First-principles data

Crystal; Symmetry; System; Method; Remark; Result
clean anatase-TiO2(101) slab; -; "C atom (bonded to 3 H and C; one of 4 alike) of intact adsorbed SiH3(NiPr2), adsorbate coverage of 0.86 per nm²"; HSE06 ΔSCF on r2SCAN+rVV10 geometries; not checked against measurements; C 1s core-level shift with respect to C bound to 3 H and another C in gaseous SiH3(NiPr2) -0.17 eV
rutile SnO2; P42/mnm; Ga on Sn's site next to In on Sn's site, charge -1, spin 1/2, about Cs symmetry, nucleus: Sn with 6 O at 2.02 to 2.10 Å, 3.77 Å from the atom with the most spin; DFT-HSE06; -; net spin within the atom's Voronoi cell 0.000 electrons
bare a-InGaZnO4; -; "band of the rock of CH3 bonded to two Zn (mixed with the motion of the slab's own bonds; the lower in wavenumber of 2 such; one mode per cell) at the reacting site after the step AlMe2* → AlMe* + Me* (earlier: AlMe3 monomer dissociates at its bond to Me), in-plane cell area of 1.2 nm²"; DFT-PBEsol; "such values missed their lab check in r2SCAN+rVV10; one small patch, and a learned potential made the glass; the product may have lower forms"; harmonic frequency 586 cm^-1
Ti2CN; I41/amd, No. 141; niobium diffusion by exchange with a vacancy, ordered-alloy cell, substitutional defect at Ti as a complex with a Ti monovacancy; RPBE on r2SCAN geometries; "the same calculation in r2SCAN missed its lab check; diffusion in real samples may be far faster"; diffusion activation energy at the equilibrium vacancy concentration, bulk Ti reference 9.50 eV
Si(111) whose top-layer Si atoms each carry one H; -; "etch step I(g) → I (on its neighbour Si), with the surface's Si-Si parted (the first reaction of I• near the Si-Si back bond of (*Si)SiI3; once the site has reacted with 2 HI), surface area of 1.15 nm² per cell"; r2SCAN+rVV10; its electronic state is in doubt; length of the newly formed Si-I bond in the product 2.51 Å
pristine Cr2O3(01-12) surface; -; reaction Cr(CH3COO)3* + 3 H* (on O) → Cr vacancy holding 3 H + Cr(CH3COO)3(g) at a top Cr atom (originally bonded to 5 O), surface area of 1.32 nm² per cell; RPBE//r2SCAN+rVV10; "not checked against measurements; a state may be metastable; the last uptake includes an O atom's return to its site"; energy cost of releasing the etch product from the surface into the gas phase 2.65 eV
wurtzite ZnO; -; V_Zn–N_O pair, charge +1, C1 symmetry, local vibrational mode: the 2nd highest of 3, in a phonon gap; DFT-r2SCAN; "its lab check passed, but had no case like this; the defect's name may not fit its relaxed structure"; ¹⁶O → ¹⁸O isotope shift of the harmonic frequency for an O atom 1.24 Å from the defect N atom -0.8 cm^-1
COOH(ads) on Ru(10-15) at a preadsorbed dmpd coverage of 1.2 nm⁻²; -; 1.69 nm² cell, dmpd: 2,4-dimethylpentadienyl; RPBE//rev-vdW-DF2; "the same calculation in rev-vdW-DF2 missed its lab check on clean surfaces; the clean surface's cell may differ in width"; adsorption energy relative to that on the clean surface (positive = destabilized) 0.18 eV
Ga-site W near the a-HfO2/a-InGaZnO4 interface; -; a-InGaZnO4 side of interface 1, d = 2.8 Å; TASK; "one site in one model; a metastable level in HSE06; the glass itself may hold the carrier; includes a wider rearrangement of the stack"; E(+3/+2) − E_V, with E_V of amorphous InGaZnO4 2.41 eV
a-InGaO (In:Ga = 1:2); -; "O atom (bonded to 1 In and 2 Ga; 3.76 Å from the defect) at an O vacancy (charge 0; the missing O was bonded to 2 In and 1 Ga; nearest metals Ga at 1.6 Å, In at 1.7 Å, In at 2.7 Å, In at 2.9 Å and Ga at 3.4 Å)"; DFT-r2SCAN; "not checked against measurements; a learned potential made the glass; with the core hole its sign may differ"; "initial-state chemical shift of the O 1s binding energy from its mean in the defect-free film -0.15 eV; change in the atom's initial-state O 1s binding energy on introducing the defect 0.05 eV"
ordered AlSb0.125As0.875; F-43m, No. 216; Fe_Al defect, ordered-alloy host, Wyckoff position 16e, coordinated by 3 As and 1 Sb (mean bond length 2.49 Å); DD-RSH-CAM; "a further charge may be stable; this method missed its lab check"; "maximum stable charge state 0.00 e; lowest thermodynamically stable charge state -1 e"
periclase (MgO); -; Na_Mg–N_O pair, charge +3, spin 1/2, about C1 symmetry, nucleus: O with 1 N at 1.37 Å and 6 Mg at 2.18 to 2.47 Å, 1.37 Å from the atom with the most spin; r2SCAN on HSE06 geometries; -; "¹⁷O quadrupolar coupling constant C_Q -12.5 MHz; net spin within the atom's Voronoi cell 0.145 electrons"
transition state of the gas-phase abstraction Ru(cod)(CO)3 + OH → Ru(cyclo[CH2CH2CHCHCH2CHCHCH])(CO)3 + H2O; -; "doublet path; cod: 1,5-cyclooctadiene"; ωB97X-D3(BJ); -; "magnitude of the imaginary wavenumber 1265 cm^-1; r_Ru–O (extra reactant–reactant bond) 2.61 Å; Mayer bond order (MBO) of the additional Ru–O bond linking the reactants 0.31; Hirshfeld partial charge summed over the first reactant's atoms 0.29 e; total spin population on the atoms of the first reactant 0.80"
Fe; Im-3m, No. 229; cleavage fracture along a (100) sheet of H_i defects, 3.22 H atoms/nm² (1 per 4 primitive in-plane cells), charge-neutral supercell, cleavage plane between atomic layers 1.39 Å apart, H in the crystal prior to cleavage; DFT-PBEsol; -; "q_Bader(H) -0.36 e; shortest hydrogen-iron distance 1.633 Å; magnetic moment on the H atom 0.02 Bohr magnetons; elongation along the sheet normal 0.07 Å"
Ge(100)-(2×1), with one H on each dimer atom; -; "reaction Ge-H* + Si2Cl6 → Ge-Cl* + SiH(SiCl3)Cl2 (ligand's swap with surface hydrogen; SiCl3 = trichlorosilyl), 1.28 nm² cell"; RPBE//r2SCAN+rVV10; not checked against measurements; "energy barrier measured from the adsorbed state 1.31 eV; ΔE‡ measured from the infinitely separated reactants 1.93 eV; reverse activation energy from the adsorbed products 1.09 eV; overall reaction barrier, maximum energy rise from any state to a subsequent state, including product desorption 1.93 eV"
monoclinic ZrO2; P21/c, No. 14; Ti_Zr–La_Zr pair, charge 0, spin 1/2, about C1 symmetry, nucleus: O with 3 Zr at 2.05 to 2.18 Å, 2.71 Å from the atom with the most spin; PBEsol on HSE06 geometries; a lower, rearranged state exists; "isotropic ¹⁷O hyperfine constant A_iso -2.22 MHz; uniaxial hyperfine constant b of the oxygen-17 nucleus (A∥ = a + 2b) -4.94 MHz; ¹⁷O quadrupolar coupling constant C_Q -0.47 MHz; net spin within the atom's Voronoi cell 0.031 electrons"
pristine iridium (111) substrate; -; intact adsorbed HNEtMe, adsorbate coverage of 0.98 per nm²; r2SCAN on r2SCAN+rVV10 geometries; -; work function Φ of the adsorbate/substrate system 4.22 eV
hydroxylated α-Al2O3(0001) surface bearing 15.3 bridging OH per nm²; -; "reaction O-H* + O-Ta(NtBu)(NEt2)2* → (O)2Ta(NtBu)(NEt2)* + HNEt2 (later ligand exchange; following O-H* + Ta(NtBu)(NEt2)3 → O-Ta(NtBu)(NEt2)2* + HNEt2; the grafted Ta is bonded to one O and two OH of the surface), in-plane supercell area of 1.37 nm²"; r2SCAN+rVV10; -; "top of the slab's occupied states referenced to vacuum before the step -4.64 eV; slab LUMO energy relative to vacuum before the reaction step -0.91 eV; change in the slab's outward dipole per supercell on going from the initial surface to the saddle point -0.01 e Å"
reaction Pt(CH3)2(cod)* → Pt(CH3)(cod)* + CH3* on Pt(111); -; cod: 1,5-cyclooctadiene; rev-vdW-DF2; it probably has a faster way to split; "transition-state Pt–C bond length for the bond being broken 2.31 Å; TS imaginary mode frequency with a frozen slab (absolute value) 287 cm^-1; net Bader charge of the adsorbate at the transition state 0.36 e; zero-point energy contribution to the forward activation barrier -0.08 eV"
(Mg, Hf)-codoped w-AlN with Mg on 8.33% and Hf on 8.33% of cation sites; -; (0001) film, -3% biaxial strain, one Al40Mg4Hf4N48 SQS; DFT (LDA); the same calculation in HSE06 missed its lab check; theoretical energy band gap (counting any defect levels) 2.71 eV
second intermediate in the aqueous cleavage of the B-O bond of B(OH)2-OSi(OH)3 (a cluster model of borosilicate glass) by HF; -; "no further explicit waters, etchant at 1 mol/L, associative path; at this point: adduct"; B3LYP-D4/C-PCM; -; "B–O distance to the leaving group 1.430 Å; length of the new B-F bond 1.407 Å; entering group–reaction centre–leaving group bond angle 113 degrees"
third transition state in the aqueous cleavage of the B-O bond of B(OH)2-OSi(OH)3 (a cluster model of borosilicate glass) by OH⁻; -; "6 further explicit waters, etchant at 1 mol/L, associative path; at this point: B-O breaks"; ωB97M-V/SMD//B3LYP-D4; -; "Wiberg bond order (WBO) of the boron–oxygen bond to the leaving group 0.26; q_IAO(central B) 0.91 e; IAO charge q(O) of the leaving atom -0.99 e"
an O vacancy near the interface of amorphous ZrO2 on amorphous SiO2; -; 0.3 Å into the amorphous SiO2 from interface 2, at a site bonded to 1 Si + 2 Zr; DFT-r2SCAN; "one site in one model; includes a wider rearrangement of the stack; the same calculation in HSE06 missed its lab check"; E(+2/0) − E_V, with E_V of amorphous ZrO2 3.47 eV
a-GaZnO (Ga:Zn = 2:1); -; "Ga atom (bonded to 4 O; to 5 O without the defect; 1.85 Å from the defect) at an O vacancy (charge 0; the missing O was bonded to 2 Ga and 2 Zn; nearest metals Zn at 1.6 Å, Zn at 1.6 Å, Ga at 1.9 Å, Ga at 2.5 Å and Ga at 3.5 Å)"; DFT-r2SCAN; "not checked against measurements; a learned potential made the glass; with the core hole its sign may differ"; "initial-state chemical shift of the Ga 1s binding energy from its mean in the defect-free film 0.20 eV; change in the atom's initial-state Ga 1s binding energy on introducing the defect 0.40 eV"
reaction NO* → N* + O* on Si/Ti-terminated C54-TiSi2(131) (axes a < b < c); -; -; rev-vdW-DF2; this method missed its lab check; transition-state energy relative to the adsorbed reactant 0.37 eV
Mg-substituted polar orthorhombic ZrO2 with Mg on 6.25% of cation sites and 3.12% of the O sites vacant to compensate it; -; Zr30Mg2O62 SQS supercell, one configuration, matched to the polar phase's (111) plane at 0% biaxial strain, own lowest-energy orientation; r2SCAN+rVV10; not checked against measurements; relative energy (polar Pca2_1 film = 0) -1.3 meV per formula unit
IrAl3 intermetallic; P63/mmc, No. 194; structure type Na3As, tensile axis ∥ [2-1-10], other σ_ij = 0; DFT-r2SCAN; past the first instability in r2SCAN; "effective elastic modulus of the slowest sound wave at tensile strain ε = 5% 31.0 GPa; effective elastic modulus of the slowest sound wave at tensile strain ε = 10% -10.6 GPa; effective elastic modulus of the slowest sound wave at tensile strain ε = 17.5% -1674.6 GPa"
N vacancy near the interface of Si3N4 on the polar faces of Al0.25Ga0.75N; -; 5.0 Å on the a-Si3N4 side of interface 1, Al0.25Ga0.75N(0001) metal face, site bonded to 3 Si atoms; TASK; "one site in one model; a metastable level in HSE06; the glass itself may hold the carrier; includes a wider rearrangement of the stack; the carrier is trapped on other atoms nearby; its rebonding leaves an atom further out short of a bond; the same calculation in HSE06 missed its lab check"; (+3/+2) charge transition level above the VBM of Al0.25Ga0.75N 0.92 eV
SiO2 (amorphous, OH coverage 4.1 nm⁻²); -; "reaction (O)2ZrCl2* + H2O → (O)2ZrCl(OH)* + HCl (co-reactant's ligand exchange; following O-H* + ZrCl4 → O-ZrCl3* + HCl and then O-H* + O-ZrCl3* → (O)2ZrCl2* + HCl; the grafted Zr is bonded to two O and one OH of the surface), in-plane supercell area of 1.45 nm²"; r2SCAN+rVV10; one patch of a glass that a learned potential made; "top of the slab's occupied states referenced to vacuum before the step -8.46 eV; slab LUMO energy relative to vacuum before the reaction step -2.91 eV; change in the slab's outward dipole per supercell on going from the initial surface to the saddle point -0.15 e Å"
hydroxylated m-HfO2(-111) with 2.3 terminal and 2.3 bridging OH groups per nm²; -; "reaction O-Hf(NMe2)3* + O → O-HfO(NMe2)2* + NMe2 (ligand's substitution by a radical; following O-H* + Hf(NMe2)4 → O-Hf(NMe2)3* + HNMe2; the grafted Hf is bonded to two O of the surface), A = 1.31 nm² per surface cell"; r2SCAN+rVV10; -; zero-point correction to ΔE_rxn, from the separated reactants to the separated products -0.11 eV
wurtzite GaN; -; Si_Ga–Li_Ga pair, charge 0, Cs symmetry, local vibrational mode: the 2nd highest of 11, mostly of atoms other than the defect's Si and Li; DFT-r2SCAN; may lie within the host's longitudinal optical band; "harmonic vibrational frequency 767 cm^-1; harmonic vibrational frequency with silicon-30 substituted for the defect's silicon-28 atom 765 cm^-1"
hexagonal La2O3; P-3m1; Cr on La's site, net spin 5 μB at charge -2 and 4 μB at charge -3; DFT-r2SCAN; "one charge is never the lowest (negative U); the spin is unsure; it has rearranged away from the named sites; one vibration describes it poorly; the host also self-traps holes; such values missed their lab check"; emission FWHM at 0 K for hole capture in charge state -3 0.35 eV